{"formula": "elementary step AlH3I* + ScI2* → AlH2I* + ScHI2* on Al/Sc-terminated Al3Sc(111)", "xc": "harmonic transition-state theory on r2SCAN+rVV10//rev-vdW-DF2", "remark": "the same calculation in rev-vdW-DF2 missed its lab check on barriers; the barrier may be too low, as DFT didn't follow the whole path", "300 °C reverse rate constant per site at unit coverages, log10(k/s⁻¹)": 8.1}
{"formula": "the reaction HF* + O* → OH* + F* on Ir(111)", "xc": "harmonic transition-state theory on RPBE//rev-vdW-DF2", "remark": "a lower minimum than the products' lies just after the saddle", "300 °C reverse rate constant per site at unit coverages, log10(k/s⁻¹)": 12.9}
{"formula": "surface dissociation step AlH2* + * → AlH* + H* on Al/Co-terminated CoAl(110)", "xc": "harmonic transition-state theory on r2SCAN+rVV10//rev-vdW-DF2", "remark": "the same calculation in rev-vdW-DF2 missed its lab check on barriers; the slab's lower magnetic state isn't used", "300 °C reverse rate constant per site at unit coverages, log10(k/s⁻¹)": 12.2}
{"formula": "BH2OC(CH3)(CHC(CH3)(O))(a) → BHOC(CH3)(CHC(CH3)(O))(a) + H(a) on nickel(111)", "xc": "harmonic transition-state theory on RPBE//rev-vdW-DF2", "300 °C reverse rate constant per site at unit coverages, log10(k/s⁻¹)": 8.1, "log10 of the probability of reaction per surface impingement from the gas at 300 °C": -11.8}
{"formula": "NbBr2(a) + H(a) → NbBr(a) + HBr(a) on NbSi2(10-12) (Si-terminated)", "xc": "harmonic transition-state theory on r2SCAN+rVV10//rev-vdW-DF2", "remark": "the same calculation in rev-vdW-DF2 missed its lab check on barriers", "300 °C reverse rate constant per site at unit coverages, log10(k/s⁻¹)": 11.9}
{"formula": "formation of TiCl3* and HCl* from TiCl4* and H* on the Si-terminated (021) surface of C49-TiSi2 (lattice constants a < c < b)", "xc": "harmonic transition-state theory on optB88-vdW//rev-vdW-DF2", "remark": "the same calculation in rev-vdW-DF2 missed its lab check on barriers; the surface itself rearranges; the path may rise further; only an estimate, as no saddle converged", "300 °C reverse rate constant per site at unit coverages, log10(k/s⁻¹)": 10.8}
{"formula": "the reaction MoF6* + BH2* → MoF5* + BH2F* on Mo(110)", "xc": "harmonic transition-state theory on RPBE//rev-vdW-DF2", "remark": "the path may rise further; only an estimate, as no saddle converged; further bonds break past the saddle", "300 °C reverse rate constant per site at unit coverages, log10(k/s⁻¹)": 2.2}
{"formula": "reaction MoI4* + Si* → MoI3* + SiI* on Si-terminated tetragonal MoSi2(112)", "xc": "harmonic transition-state theory on rev-vdW-DF2", "remark": "this method missed its lab check on barriers; the surface itself rearranges; a lower path, on which other bonds change too, may exist", "300 °C reverse rate constant per site at unit coverages, log10(k/s⁻¹)": -7.2}
{"formula": "Ti(C2H4)F3 dissociation into TiF3 and C2H4 on the Al-terminated (110) surface of γ-TiAl", "xc": "harmonic transition-state theory on r2SCAN+rVV10//rev-vdW-DF2", "remark": "the same calculation in rev-vdW-DF2 missed its lab check on barriers; the energy of spin polarization is rev-vdW-DF2's; the slab's lower magnetic state isn't used", "300 °C reverse rate constant per site at unit coverages, log10(k/s⁻¹)": 11.1}
{"formula": "the reaction MoCp(NH)* + H* → Mo(NH)* + CpH* on Mo/N-terminated β-Mo2N(001)", "xc": "harmonic transition-state theory on r2SCAN+rVV10//rev-vdW-DF2", "remark": "the same calculation in rev-vdW-DF2 missed its lab check on barriers; the program warned about an electronic state; the saddle is only one stage's, and another may be higher; the barrier may be too low, as DFT didn't follow the whole path; DFT didn't follow the whole path; the saddle is mainly another motion than the bond's breaking", "300 °C reverse rate constant per site at unit coverages, log10(k/s⁻¹)": 2.3}
{"formula": "reaction Pt(CH3)(Cp)* → Pt(Cp)* + CH3* on Si-terminated PtSi(011) (axes b < a < c)", "xc": "harmonic transition-state theory on r2SCAN+rVV10//rev-vdW-DF2", "remark": "the same calculation in rev-vdW-DF2 missed its lab check on barriers; the saddle is mainly another motion than the bond's breaking", "300 °C reverse rate constant per site at unit coverages, log10(k/s⁻¹)": -2.9}
{"formula": "the reaction SiH4* → SiH3* + H* on Ru(0001) precovered with 7.9 O per nm²", "case": "1.02 nm² cell", "xc": "harmonic transition-state theory on r2SCAN+rVV10//rev-vdW-DF2", "remark": "the same calculation in rev-vdW-DF2 missed its lab check on clean surfaces' barriers", "300 °C reverse rate constant per site at unit coverages, log10(k/s⁻¹)": 13.1, "log10(reaction probability per collision from the gas) at 300 °C, site blocking by the layer ignored": 0.0}
{"formula": "the reaction COH* → OH* + C* on Si-terminated TaSi2(10-12)", "xc": "harmonic transition-state theory on r2SCAN+rVV10//rev-vdW-DF2", "remark": "the same calculation in rev-vdW-DF2 missed its lab check on barriers; the surface itself rearranges", "300 °C reverse rate constant per site at unit coverages, log10(k/s⁻¹)": -3.1}
{"formula": "SiHI3* → SiHI2* + I* on the Si-terminated NiSi2(111) surface", "xc": "harmonic transition-state theory on RPBE//rev-vdW-DF2", "remark": "the saddle is mainly another motion than the bond's breaking", "300 °C reverse rate constant per site at unit coverages, log10(k/s⁻¹)": -0.7, "log10 of the probability of reaction per surface impingement from the gas at 300 °C": -11.7}
{"formula": "the reaction AlF2I* → AlFI* + F* on Al/Ni-terminated NiAl(110)", "xc": "harmonic transition-state theory on RPBE//rev-vdW-DF2", "300 °C reverse rate constant per site at unit coverages, log10(k/s⁻¹)": 12.0, "log10 of the probability of reaction per surface impingement from the gas at 300 °C": -0.5}
{"formula": "the reaction SiH3SiH2SiH2* → SiH2SiH2* + SiH3* on Si-terminated TiSi(210) (axes b < c < a)", "xc": "harmonic transition-state theory on rev-vdW-DF2", "remark": "this method missed its lab check on barriers", "300 °C reverse rate constant per site at unit coverages, log10(k/s⁻¹)": 5.3}
{"formula": "the reaction CHC* → CH* + C* on Ni/Si-terminated NiSi(111)", "xc": "harmonic transition-state theory on optB88-vdW//rev-vdW-DF2", "remark": "the same calculation in rev-vdW-DF2 missed its lab check on barriers; the surface itself rearranges; the saddle has no imaginary mode on a rigid slab; the barrier may be too low, as DFT didn't follow the whole path", "300 °C reverse rate constant per site at unit coverages, log10(k/s⁻¹)": -1.6}
{"formula": "dissociation of adsorbed SiCH2CHCH2 into adsorbed CH2CHCH2 and an adsorbed Si atom on Ni-terminated δ-Ni2Si(100) (axes b < a < c)", "xc": "harmonic transition-state theory on rev-vdW-DF2", "remark": "this method missed its lab check on barriers; the surface itself rearranges", "300 °C reverse rate constant per site at unit coverages, log10(k/s⁻¹)": 5.4}
{"formula": "the reaction cyclo[BBB]* → BBB* on Rh(211)", "xc": "harmonic transition-state theory on r2SCAN+rVV10//rev-vdW-DF2", "remark": "the same calculation in rev-vdW-DF2 missed its lab check on barriers; the surface itself rearranges; the saddle has no imaginary mode on a rigid slab; the barrier may be too low, as DFT didn't follow the whole path; the slab's lower magnetic state isn't used", "decadic logarithm of the backward rate coefficient in s⁻¹ at 300 °C": 4.7}
{"formula": "the reaction Ti(NH3)Cl3* → Ti(NH3)Cl2* + Cl* on N/Ti-terminated TiN(100)", "xc": "harmonic transition-state theory on RPBE//rev-vdW-DF2", "remark": "a lower minimum than the products' lies just after the saddle", "300 °C reverse rate constant per site at unit coverages, log10(k/s⁻¹)": 9.8}
{"formula": "Ta(NH3)Cl4(ads) → Ta(NH2)Cl4(ads) + H(ads) on ε-TaN(10-11) (N termination)", "xc": "harmonic transition-state theory on r2SCAN+rVV10//rev-vdW-DF2", "remark": "the same calculation in rev-vdW-DF2 missed its lab check on barriers; a bond is so stretched that an adsorbate may be little more than its pieces", "300 °C reverse rate constant per site at unit coverages, log10(k/s⁻¹)": -6.0}
{"formula": "the reaction CH2NH2* → CHNH2* + H* on Si-terminated tetragonal WSi2(112)", "xc": "harmonic transition-state theory on optB88-vdW//rev-vdW-DF2", "remark": "the same calculation in rev-vdW-DF2 missed its lab check on barriers; the surface itself rearranges; the barrier may be too low, as DFT didn't follow the whole path", "300 °C reverse rate constant per site at unit coverages, log10(k/s⁻¹)": 4.9}
{"formula": "CH3C(O)CHO* → CH3C(CH)O* + O* on Cu(111)", "xc": "harmonic transition-state theory on RPBE//rev-vdW-DF2", "300 °C reverse rate constant per site at unit coverages, log10(k/s⁻¹)": 3.0, "log10 of the probability of reaction per surface impingement from the gas at 300 °C": -19.3}
{"formula": "RuCl3* → RuCl2* + Cl* on the Al-terminated RuAl(100) surface", "xc": "harmonic transition-state theory on RPBE//rev-vdW-DF2", "300 °C reverse rate constant per site at unit coverages, log10(k/s⁻¹)": 5.6}
{"formula": "surface reaction SiBrCl3(ads) → SiBrCl2(ads) + Cl(ads) on ScSi(010) with mixed Sc/Si termination (c < a < b)", "xc": "harmonic transition-state theory on r2SCAN+rVV10//rev-vdW-DF2", "remark": "the same calculation in rev-vdW-DF2 missed its lab check on barriers; the program warned about an electronic state; it probably has a faster way to split; no saddle, as the path falls straight to the products; a reactant or product has no intact minimum", "300 °C reverse rate constant per site at unit coverages, log10(k/s⁻¹)": -22.3}
{"formula": "the reaction cyclo[C(CH2CH3)CH2CH2CH2CH]* → cyclo[C(CH2CH3)CH2CH2CHCH]* + H* on Co(0001)", "xc": "harmonic transition-state theory on RPBE//rev-vdW-DF2", "300 °C reverse rate constant per site at unit coverages, log10(k/s⁻¹)": 9.1, "log10 of the probability of reaction per surface impingement from the gas at 300 °C": -14.0}
{"formula": "the reaction SiCl4* → SiCl3* + Cl* on Co/Si-terminated CoSi(100)", "xc": "harmonic transition-state theory on RPBE//rev-vdW-DF2", "300 °C reverse rate constant per site at unit coverages, log10(k/s⁻¹)": -3.1, "log10 of the probability of reaction per surface impingement from the gas at 300 °C": -13.2}
{"formula": "Al(CH3)2I* → Al(CH3)2* + I* on the Al-terminated Al3Ti(110) surface", "xc": "harmonic transition-state theory on rev-vdW-DF2", "remark": "this method missed its lab check on barriers; no saddle, as the path falls straight to the products; further bonds break past the saddle", "300 °C reverse rate constant per site at unit coverages, log10(k/s⁻¹)": 11.1, "log10 of the probability of reaction per surface impingement from the gas at 300 °C": 0.0}